crystal & theory & remark & ΔH of reaction at 298 K [kJ/mol] \\
\hline
the gas-phase oxidative addition MoHCp(CO)2 + SiH2Cl2 → MoH(SiH2Cl)CpCl(CO)2 & PW6B95-D3(BJ)//ωB97X-D3(BJ) & the same calculation in ωB97M-V missed its lab check on transition metals' reaction enthalpies & -112.5 \\